{"compound": "NaMgF3", "space_group": "Im-3", "method": "r2SCAN", "volumetric mass density [g/cm³]": 3.06, "energy above the lowest-energy combination of other phases [meV per atom]": 13, "cohesive energy per atom [eV atom⁻¹]": 4.58, "experiment": "NaMgF3 (neighborite, Pnma): density 3.06 g/cm³ (calculated from lattice constants, X-ray cell)"}